compound  symmetry  system  method  remark  result  experiment
Hg5S2SeTe2  I4mm  -  PBE  -  density ρ 9.143 g/cm3; average nearest-neighbor distance ⟨d_NN⟩ 2.799 Å; cell parameter a 4.172 Å; unit-cell edge length c 29.25 Å; first-shell ⟨d⟩ at the Hg site 2.927 Å  -
B20 MnSi  -  -  LDA  -  density of states within about 0.2 eV of the Fermi energy 0.900 states/eV per atom; spin polarization P close to the Fermi level -12.81 %; maximum site-projected spin moment 0.745 μB  ordered moment 0.4 μB (cubic B20, for Mn, helimagnetic ordered state)
cubic LaAlO3  Pm-3m  -1% biaxial strain in the (111) plane  GW (G₀W₀@PBEsol)  -  calculated band gap E_g 4.8 eV  unstrained LaAlO3 (perovskite, R-3c): band gap 5.6 eV
Pb3WO5BrCl  Cmcm, no. 63  -1% (010) biaxial strain  PBE  doubtful  m_e* 1.72 m0  -